Crystal & Space group & Case & Theory & Remark & Energy of substitution [eV] \\
\hline
TlScK$_{2}$Cl$_{6}$ & R3, no. 146 & Ba$_\text{K}$ center (site 1 of 2), substitution level 1/8 & r2SCAN meta-GGA & - & -0.38 \\
PtSSe & R-3m & Rh substituting for Pt, 1 in 8 & DFT (PBEsol) & doubtful: it includes the strain energy of another functional's geometry & -0.18 \\
G-phase Al$_{12}$Mn & - & Pb$_\text{Al}$ center, substitution level 1/24 & DFT-LDA & doubtful: it includes the strain energy of another functional's geometry & 1.51 \\
Au$_{3}$NbZr$_{4}$ & P4/mmm, no. 123 & Cd$_\text{Au}$ center (8-fold site), substitution level 1/12 & DFT (PBEsol) & - & 0.86 \\
CuLa$_{2}$SbS$_{5}$ & Ima2, no. 46 & Bi$_\text{Sb}$ center, substitution level 1/4 & PET-OMat-S+D3(BJ) (machine-learned potential) & - & 0.01 \\
MoSi2-type AlAu$_{2}$ & I4/mmm, no. 139 & Ge$_\text{Al}$ center, substitution level 1/16 & DFT (PBEsol) & - & 1.32 \\
In5GaSe3S3 & P3m1 & Pb substituting for Ga, 1 in 4 & r2SCAN+D3(BJ) & - & 1.46 \\
La2IrGe3 & P6/mmm & Hf substituting for La (next to 12 Ge), 1 in 8 & DFT (PBEsol) & - & 2.10 \\
SrTiSi2O7 & Cmcm & Sb substituting for Si, 1 in 8 & r2SCAN meta-GGA & - & 6.66 \\
cubic PdSe$_{2}$ & - & Nb$_\text{Pd}$ center, substitution level 1/8 & DFT (PBEsol) & doubtful & -0.61 \\
LaGa2Al2 & I4/mmm & Sr substituting for La, 1 in 9 & PET-MAD-S 1.6 (machine-learned potential) & - & 0.60 \\
MoTa$_{2}$Si$_{2}$C$_{5}$ & P3m1, no. 156 & B$_\text{Si}$ center (site 1 of 2), substitution level 1/8 & r2SCAN meta-GGA & - & 1.94 \\
Ga$_{4}$InP$_{4}$As & Cm, no. 8 & Sn$_\text{Ga}$ center (site 3 of 4), substitution level 1/12 & PET-OMat-S (machine-learned potential) & - & 1.04 \\
YInO3 & P63cm & Ge substituting for O (site 3 of 4), 1 in 18 & DFT (PBEsol) & - & 8.17 \\
stibnite Sb2S3 & Pnma & Ge substituting for S (2-fold site), 1 in 24 & r2SCAN meta-GGA & doubtful: it includes the strain energy of another functional's geometry & 1.57 \\
Cr3Si-type V$_{3}$As & - & W$_\text{V}$ center, substitution level 1/24 & r2SCAN meta-GGA & doubtful & 0.89 \\
Pd$_{3}$HfTe$_{7}$Se & P3m1, no. 156 & Ni$_\text{Pd}$ center (site 3 of 3), substitution level 1/9 & HSE06 hybrid DFT & doubtful: it includes the strain energy of another functional's geometry & 0.31 \\
Al$_{2}$CuPt$_{2}$FeTi$_{2}$ & P$\bar{4}$m2, no. 115 & Ag$_\text{Cu}$ center, substitution level 1/4 & r2SCAN+rVV10 & doubtful: it includes the strain energy of another functional's geometry & 0.65 \\
YGe$_{2}$NbO$_{8}$ & I$\bar{4}$m2, no. 119 & Ga$_\text{Ge}$ center (site 1 of 2), substitution level 1/8 & r2SCAN meta-GGA & - & 1.65 \\
Al$_{3}$Ga$_{4}$As$_{7}$ & Imm2, no. 44 & Si$_\text{As}$ center (site 4 of 7), substitution level 1/14 & HSE06 hybrid DFT & - & 1.94 \\
Al$_{7}$Ti & P2/m, no. 10 & Ta$_\text{Ti}$ center, substitution level 1/4 & PET-OMat-S (machine-learned potential) & - & 0.33 \\
WMo2Cr & P4/mmm & Nb substituting for Mo, 1 in 16 & HSE06 hybrid DFT & - & -0.28 \\
AuZn4Ga & P4/mmm & Si substituting for Ga, 1 in 4 & HSE06 hybrid DFT & doubtful & 0.74 \\
RuW$_{3}$ & Pm$\bar{3}$n, no. 223 & Nb$_\text{W}$ center, substitution level 1/24 & HSE06 hybrid DFT & - & -0.59 \\
W$_{3}$Ta & P4/mmm, no. 123 & Zr$_\text{Ta}$ center, substitution level 1/8 & r2SCAN meta-GGA & - & 0.88 \\
Co$_{3}$Fe$_{2}$Ge & P$\bar{3}$m1, no. 164 & Ni$_\text{Fe}$ center (site 2 of 3), substitution level 1/12 & MACE-MPA-0 (machine-learned potential) & - & 0.35 \\
B11 TiAg & P4/nmm & Y substituting for Ti, 1 in 16 & r2SCAN meta-GGA & - & 0.82 \\
As$_{2}$O$_{3}$ & C2, no. 5 & Ge$_\text{As}$ center, substitution level 1/12 & HSE06+D3(BJ) & - & 0.69 \\
Ni$_{5}$CoGe$_{2}$ & Pbam, no. 55 & Si$_\text{Ge}$ center, substitution level 1/8 & r2SCAN meta-GGA & - & -0.76 \\
CaAuAl4Ge2 & R-3m & Pb substituting for Al (next to 1 Au and 3 Ge), 1 in 16 & r2SCAN+SOC & - & 1.40 \\
InZn$_{2}$AgSr & C2, no. 5 & Pd$_\text{Ag}$ center, substitution level 1/5 & vdW-DF3-opt2 & - & -0.75 \\
TaN & P-62m & Na substituting for Ta (6-fold site), 1 in 18 & r2SCAN meta-GGA & - & 2.78 \\